Calculated properties

| compound | case | theory | remark | result |
|---|---|---|---|---|
| CCNH/Pt(111) | - | optB88-vdW//rev-vdW-DF2 | the same calculation in rev-vdW-DF2 missed its lab check | formation energy w.r.t. CH4(g) + NH3(g) + H2(g) 3.41 eV |
| an In vacancy near the interface of HfO2 on In-terminated InAs(001) | 6.7 Å into the InAs from interface 2, the lower cation-terminated (001) face of InAs against HfO2, at a site bonded to 4 As, Fermi level at the VBM of InAs, against tetragonal In | HSE06 | one site in one model; the defect moves or rebonds away from this site; a hybrid's energy for a metal is a doubtful reference; not checked against measurements | defect formation energy E_f for q = +3 2.25 eV; defect formation energy E_f for q = +2 2.82 eV; defect formation energy E_f for q = +1 2.50 eV; defect formation energy E_f for q = 0 3.32 eV |
| adsorbed Al(CH3)2 on RhAl(110) (mixed Al/Rh termination, Al precoverage 15.8 nm⁻²) | 1.01 nm² cell | optB88-vdW//rev-vdW-DF2 | the same calculation in rev-vdW-DF2 missed its lab check on clean surfaces | E_f [reference phases: Al(s), CH4(g), H2(g)] 0.51 eV; coverage-induced change in adsorption energy from the clean surface (positive if weaker) 0.70 eV |
| Ir(C2H4)2Cp adsorbed on Ir(211) precovered with 1.6 (Cp) per nm² | 1.82 nm² cell | rev-vdW-DF2 | this method missed its lab check on clean surfaces | formation energy (against Ir(C2H4)2Cp(g)) -2.96 eV; coverage-induced change in adsorption energy from the clean surface (positive if weaker) 1.96 eV |
| Rh adatom on Rh(100) | - | r2SCAN+rVV10//rev-vdW-DF2 | the same calculation in rev-vdW-DF2 missed its lab check | formation energy relative to Rh(s) 0.84 eV |
| Sn_Ga near the a-HfO2/a-InGa3Zn2O8 interface | 0.4 Å into the amorphous InGa3Zn2O8 from interface 2, at a site bonded to 4 O, Fermi level at the VBM of amorphous InGa3Zn2O8, against grey Sn and α-Ga | r2SCAN | one site in one model; not checked against measurements | defect formation energy E_f for q = +1 0.07 eV |
| interstitial H near the interface of HfO2/SiO2 on Si(001) | 2.8 Å into the amorphous SiO2 from interface 3, the second interface of SiO2 with HfO2, bonded to 1 O at charge +1, bonded to 1 Si at charge -1, Fermi level at the VBM of Si, against H2 molecules | r2SCAN | one site in one model; not checked against measurements | defect formation energy E_f for q = +1 0.25 eV |
| N_O near the a-Al2O3/a-InGaZnO4 interface | 6.6 Å into the amorphous InGaZnO4 from interface 2, at a site bonded to 2 Ga + 1 In + 1 Zn, Fermi level at the VBM of amorphous InGaZnO4, against N2 molecules and O2 molecules | HISS | one site in one model; not checked against measurements | defect formation energy E_f for q = 0 4.99 eV |
| SiBr3(ads) on Mo5Si3(110) with Si termination | - | rev-vdW-DF2 | this method missed its lab check | formation energy w.r.t. HBr(g) + SiH4(g) + H2(g) -3.68 eV |
| interstitial H near the Ge(001)/HfO2 interface | 3.9 Å into the Ge from interface 1, the upper (001) face of Ge against HfO2, bonded to 1 Ge at charge +1, bonded to 1 Ge at charge -1, Fermi level at the VBM of Ge, against H2 molecules | r2SCAN | one site in one model; includes a wider rearrangement of the stack; not converged with the cell's size; its depth differs with its charge; not checked against measurements | defect formation energy E_f for q = +1 -1.13 eV |
| Ti(CH3CH(CH2)O) adsorbate on the Ti5Si3(0001) slab with a terminating layer of Si and Ti | - | RPBE//rev-vdW-DF2 | the same calculation in rev-vdW-DF2 missed its lab check | formation energy (reference phases: Ti(s), CH4(g), H2O(g), H2(g)) 1.18 eV |
| O atom in an interstitial position near the boundary between orthorhombic Hf0.5Zr0.5O2(100) and amorphous Al2O3 | 4.7 Å into the orthorhombic Hf0.5Zr0.5O2 from interface 2, bonded to 1 Hf + 2 Zr at charge 0, bonded to 2 Hf + 2 Zr at charge -2, Fermi level at the VBM of orthorhombic Hf0.5Zr0.5O2, against O2 molecules | r2SCAN | one site in one model; the defect moves or rebonds away from this site; not checked against measurements | defect formation energy E_f for q = 0 1.47 eV |